First-principles data

[MACE-MPA-0 (machine-learned potential)] HfZrTiS6 (P3m1) (remark: without LO-TO splitting): highest Γ-point phonon frequency = 330 1/cm